Computed values

Formula & Symmetry & Case & experiment & Theory & Result \\
\hline
AlPS2Se2 & P-4 & - & - & PET-MAD-S 1.6+D3(BJ) (machine-learned potential) & elastic constant C$_{44}$ 11.26 GPa \\
FeCoPtNi & R3m & - & - & EAM (force field) & elastic constant C$_{44}$ 45.09 GPa \\
NiFeMn & #107 & - & - & MEAM (force field) & elastic constant C$_{44}$ 69.46 GPa; maximum zone-centre phonon frequency ω$_{max}$ of the modelled cell 244.8 cm^-1; Poisson's ratio (Voigt–Reuss–Hill average) 0.350; aggregate compressional wave velocity V$_P$ 5.410 km s⁻¹; transverse sound velocity v$_t$ of the polycrystalline aggregate 2.602 km s⁻¹; Debye temperature from elastic wave velocities 382.8 K \\
HgCd$_3$Se$_2$Te$_2$ & #156 & - & - & Stillinger-Weber (force field) & elastic constant C$_{44}$ 20.34 GPa; Poisson's ratio (Voigt–Reuss–Hill average) 0.296; aggregate compressional wave velocity V$_P$ 3.458 km s⁻¹; transverse sound velocity v$_t$ of the polycrystalline aggregate 1.860 km s⁻¹; Debye temperature from elastic wave velocities 197.5 K \\
ThNBr (thorium nitride bromide) & #129 & - & - & DFT (r2SCAN) & elastic constant C$_{44}$ 23.80 GPa; Poisson's ratio (Voigt–Reuss–Hill average) 0.188; aggregate compressional wave velocity V$_P$ 3.036 km s⁻¹; transverse sound velocity v$_t$ of the polycrystalline aggregate 1.882 km s⁻¹; Debye temperature from elastic wave velocities 218.9 K \\
Al$_4$Cu$_2$NiCo & #123 & 1/1 SL & - & PET-OMat-S (machine-learned potential) & elastic constant C$_{44}$ 106.3 GPa; Poisson's ratio (Voigt–Reuss–Hill average) 0.311; aggregate compressional wave velocity V$_P$ 6.086 km s⁻¹; transverse sound velocity v$_t$ of the polycrystalline aggregate 3.186 km s⁻¹; Debye temperature from elastic wave velocities 457.2 K \\
Ni$_2$Pt$_2$Co & #160 & - & - & PET-OMat-S (machine-learned potential) & elastic constant C$_{44}$ 78.01 GPa; Poisson's ratio (Voigt–Reuss–Hill average) 0.305; aggregate compressional wave velocity V$_P$ 4.844 km s⁻¹; transverse sound velocity v$_t$ of the polycrystalline aggregate 2.564 km s⁻¹; Debye temperature from elastic wave velocities 362.4 K \\
Au$_2$NaK & #123 & - & - & MACE-MPA-0 (machine-learned potential) & elastic constant C$_{44}$ 14.05 GPa; maximum zone-centre phonon frequency ω$_{max}$ of the modelled cell 163.7 cm^-1 \\
WS2 & P63/mmc & - & - & GFN1-xTB (tight binding) & elastic constant C$_{44}$ 12.41 GPa; Poisson's ratio (Voigt–Reuss–Hill average) 0.256 \\
CuCoTi$_2$ & #129 & - & - & PET-OMat-S (machine-learned potential) & elastic constant C$_{44}$ 74.26 GPa; Poisson's ratio (Voigt–Reuss–Hill average) 0.307; aggregate compressional wave velocity V$_P$ 5.816 km s⁻¹; transverse sound velocity v$_t$ of the polycrystalline aggregate 3.067 km s⁻¹; Debye temperature from elastic wave velocities 425.1 K \\
HfSeS & P-3m1 & 2 + 2 superlattice & - & PBE+D3(BJ) & elastic constant C$_{44}$ 13.23 GPa; Poisson's ratio (Voigt–Reuss–Hill average) 0.213 \\
ThNCl & P4/nmm & - & - & DFT (r2SCAN) & elastic constant C$_{44}$ 30.76 GPa; Poisson's ratio (Voigt–Reuss–Hill average) 0.284; aggregate compressional wave velocity V$_P$ 4.319 km s⁻¹; transverse sound velocity v$_t$ of the polycrystalline aggregate 2.371 km s⁻¹; Debye temperature from elastic wave velocities 292.1 K \\
In$_4$P$_2$SbAs & #115 & 1/1 SL & - & DFT (PBEsol) & elastic constant C$_{44}$ 33.99 GPa; Poisson's ratio (Voigt–Reuss–Hill average) 0.300; Vickers hardness (empirical model) 3.925 GPa; aggregate compressional wave velocity V$_P$ 4.153 km s⁻¹; transverse sound velocity v$_t$ of the polycrystalline aggregate 2.221 km s⁻¹; Debye temperature from elastic wave velocities 242.4 K \\
MoZrN$_2$ & #187 & - & - & PET-MAD-S 1.6 (machine-learned potential) & elastic constant C$_{44}$ 10.33 GPa; maximum zone-centre phonon frequency ω$_{max}$ of the modelled cell 530.1 cm^-1; Poisson's ratio (Voigt–Reuss–Hill average) 0.440 \\
Hg$_2$CdZnS$_4$ & #156 & 1/1 SL & - & PET-OMat-S (machine-learned potential) & elastic constant C$_{44}$ 17.08 GPa \\
Nb$_4$CN$_2$ & #119 & - & - & PET-OMat-S (machine-learned potential) & elastic constant C$_{44}$ 97.68 GPa \\
MoWS$_4$ & #187 & - & - & rVV10 & elastic constant C$_{44}$ 14.12 GPa; Poisson's ratio (Voigt–Reuss–Hill average) 0.238 \\
NiCo$_2$Mn & #156 & - & - & SevenNet-0 (machine-learned potential) & elastic constant C$_{44}$ 77.31 GPa; maximum zone-centre phonon frequency ω$_{max}$ of the modelled cell 306.9 cm^-1; Poisson's ratio (Voigt–Reuss–Hill average) 0.347; aggregate compressional wave velocity V$_P$ 6.238 km s⁻¹; transverse sound velocity v$_t$ of the polycrystalline aggregate 3.017 km s⁻¹; Debye temperature from elastic wave velocities 459.8 K \\
FeMnPb$_4$Se$_4$Te$_2$ & #156 & 1/1 SL & - & PET-OMat-S (machine-learned potential) & elastic constant C$_{44}$ 28.63 GPa \\
CoPtNi & P3m1 & - & - & EAM (force field) & elastic constant C$_{44}$ 53.79 GPa; maximum zone-centre phonon frequency ω$_{max}$ of the modelled cell 278.0 cm^-1 \\
Zn4TeSeS2 & P-4m2, No. 115 & 1/1 superlattice & - & Stillinger-Weber (force field) & elastic constant C$_{44}$ 40.72 GPa; Poisson's ratio (Voigt–Reuss–Hill average) 0.328; aggregate compressional wave velocity V$_P$ 5.343 km s⁻¹; transverse sound velocity v$_t$ of the polycrystalline aggregate 2.704 km s⁻¹; Debye temperature from elastic wave velocities 317.5 K \\
Cd4TeSSe2 & P3m1, No. 156 & 1/1 superlattice & - & Stillinger-Weber (force field) & elastic constant C$_{44}$ 26.92 GPa; Poisson's ratio (Voigt–Reuss–Hill average) 0.265; aggregate compressional wave velocity V$_P$ 3.976 km s⁻¹; transverse sound velocity v$_t$ of the polycrystalline aggregate 2.247 km s⁻¹; Debye temperature from elastic wave velocities 244.0 K \\
FeCoPd & P3m1 & - & - & EAM (force field) & elastic constant C$_{44}$ 47.03 GPa; maximum zone-centre phonon frequency ω$_{max}$ of the modelled cell 260.3 cm^-1 \\
TiCuNiAl & P4mm & - & - & PET-OMat-S (machine-learned potential) & elastic constant C$_{44}$ 90.16 GPa; maximum zone-centre phonon frequency ω$_{max}$ of the modelled cell 292.1 cm^-1; Poisson's ratio (Voigt–Reuss–Hill average) 0.394 \\
NiCuFe$_2$ & #123 & - & - & MACE-MPA-0 (machine-learned potential) & elastic constant C$_{44}$ 109.5 GPa; maximum zone-centre phonon frequency ω$_{max}$ of the modelled cell 259.7 cm^-1 \\
MoB$_2$ (molybdenum diboride) & #194 & - & MoB2 (phase not stated): Debye temperature = 534 K (calorimetric, low-temperature heat capacity) & PET-MAD-S 1.6 (machine-learned potential) & elastic constant C$_{44}$ 203.4 GPa; maximum zone-centre phonon frequency ω$_{max}$ of the modelled cell 886.2 cm^-1; Poisson's ratio (Voigt–Reuss–Hill average) 0.183; aggregate compressional wave velocity V$_P$ 8.503 km s⁻¹; transverse sound velocity v$_t$ of the polycrystalline aggregate 5.294 km s⁻¹; Debye temperature from elastic wave velocities 830.7 K \\
In$_6$As$_4$SbP & #156 & 1/1 SL & - & PET-OMAD-S (machine-learned potential) & elastic constant C$_{44}$ 21.31 GPa \\
HgZnCd$_2$S$_2$Se$_2$ & #160 & 1/1 SL & - & Stillinger-Weber (force field) & elastic constant C$_{44}$ 29.43 GPa; Poisson's ratio (Voigt–Reuss–Hill average) 0.278; aggregate compressional wave velocity V$_P$ 4.253 km s⁻¹; transverse sound velocity v$_t$ of the polycrystalline aggregate 2.359 km s⁻¹; Debye temperature from elastic wave velocities 267.2 K \\
ZrHfGeSiS$_2$ & #115 & 2/2 SL & - & PET-OMat-S (machine-learned potential) & elastic constant C$_{44}$ 78.44 GPa \\
Al$_2$B$_2$N$_2$AsP & #187 & 1/1 SL & - & PET-OMat-S+D3(BJ) (machine-learned potential) & elastic constant C$_{44}$ 6.37 GPa \\
CoFe$_2$Ni & #187 & - & - & PET-OMat-S (machine-learned potential) & elastic constant C$_{44}$ 38.87 GPa; maximum zone-centre phonon frequency ω$_{max}$ of the modelled cell 276.0 cm^-1 \\
CuTaO3 & R-3c & - & - & DFT (PBEsol) & elastic constant C$_{44}$ 66.84 GPa; maximum zone-centre phonon frequency ω$_{max}$ of the modelled cell 827.5 cm^-1; Poisson's ratio (Voigt–Reuss–Hill average) 0.392; aggregate compressional wave velocity V$_P$ 5.910 km s⁻¹; transverse sound velocity v$_t$ of the polycrystalline aggregate 2.492 km s⁻¹; Debye temperature from elastic wave velocities 378.2 K \\